Cl_O in low-density a-InGaZnO4 (5.24 g/cm³), at an O site originally bonded to Ga at 1.84 Å, Ga at 1.84 Å, Zn at 2.04 Å | r2SCAN (remark: a learned potential made the glass; not checked against measurements; one site in one model) | Fermi level, counted upwards from the conduction band minimum, at which the ion takes two electrons and parts into a neutral O vacancy and a distant ion (charge +1): 0.29 eV